Computed values

[r²SCAN] HgSeSn (Cmme), at 4.5 GPa: longest distance from Hg to its first shell of neighbours = 3.379 Å, change in volume = -10.99 %